Calculated properties

Formula; Space group; Theory; DOS near EF (about ±0.2 eV) [states/eV per atom]
RuIr2Si6; #139; PBEsol; 0.461